Computed values

When Al₃Sb₂As in Cmcm, orthorhombic is calculated with r²SCAN, the density of states within about 0.4 eV of the Fermi energy is 0.292 states/eV per atom.
We ran r²SCAN on intermetallic Zr₅TaRu₈Ga₂ in P2/m, monoclinic (+2.4% biaxial strain in the (100) plane, other dimensions held) and found that its density of states within about 0.4 eV of the Fermi energy is 0.312 states/eV per atom, its E_strain is 25.76 meV/atom and its mean in-plane normal stress in the tension-positive convention is 10.01 GPa.
When intermetallic TaCoIrAl₅ in P2, monoclinic (Pmm2 order) is calculated with HSE06, the density of states within about 0.4 eV of the Fermi energy is 0.354 states/eV per atom.
When W₃TaS₂Se₄Te₂ in P3m1, trigonal is calculated with r²SCAN, the density of states within about 0.4 eV of the Fermi energy is 0.277 states/eV per atom.
We ran r²SCAN+rVV10 on intermetallic HfMn₂Ni₉ in P4/mmm, tetragonal (+1.5% uniaxial strain along [100], other dimensions held) and found that its density of states within about 0.4 eV of the Fermi energy is 0.599 states/eV per atom, its spin polarisation of the electronic states near the Fermi level is -27.92 % and its maximum site-projected spin moment is 3.726 Bohr magnetons.
When intermetallic SrCa₃Pt₂Pd in R3m, rhombohedral (R3m order with 50% unlike pairs) is calculated with HSE06, the density of states within about 0.4 eV of the Fermi energy is 0.267 states/eV per atom.
We ran rev-vdW-DF2 on InB₇N₈ in Imm2, orthorhombic and found that its density of states within about 0.4 eV of the Fermi energy is 0.047 states/eV per atom.
We ran r²SCAN on Ag₃TeSe₄ in Cmmm, orthorhombic (+1% uniaxial strain along [001]) (remark: doubtful) and found that its density of states within about 0.4 eV of the Fermi energy is 0.444 states/eV per atom.
We ran r²SCAN+rVV10 on tin indium telluride (Sn₂In₂Te₅) in P3m1, trigonal (P3m1 order with 36% unlike pairs) and found that its density of states within about 0.4 eV of the Fermi energy is 0.297 states/eV per atom and its energy relative to the P3̄m1 ordering with 29% unlike pairs is -2.202 meV/atom.
When Hf5Ge3 in P63/mcm (-1% biaxial strain in the (0001) plane) is calculated with PBEsol, the density of states within about 0.4 eV of the Fermi energy is 0.499 states/eV per atom, the E_strain is 4.508 meV/atom and the mean in-plane normal stress in the tension-positive convention is -3.799 GPa.
When Ta5Nb3Mn4In4 in I4mm is calculated with HSE06, the density of states within about 0.4 eV of the Fermi energy is 0.457 states/eV per atom.
When vanadium tungsten nitride (V₂WN₃) in P3, trigonal (+2% biaxial strain in the (0001) plane, other dimensions held) is calculated with LDA, the density of states within about 0.4 eV of the Fermi energy is 0.669 states/eV per atom.